First-principles data

YSc2Pd3 (space group P4/mmm), -1.6% biaxial strain in the (001) plane by LAK → computed bandgap energy 0.00 eV
InAlAs2 (space group P3m1) by rSCAN → ΔHf -0.49 eV per atom
BaPdSn2 (space group Cmcm) by PBEsol → electronic DOS in a window of about ±0.2 eV centered on the Fermi energy 0.533 states/eV per atom, G_VRH 27.24 GPa, isotropic Young's modulus in the Voigt–Reuss–Hill (VRH) scheme 71.12 GPa, Poisson's ratio νH in the Hill approximation 0.305, longitudinal sound velocity vl (polycrystalline) 3.635 km/s, S-wave velocity of the polycrystalline material 1.924 km/s
Sr2CaSn3O9 (space group Pm) by MACE-MPA-0 (machine-learned potential) → ΔHf -2.38 eV per atom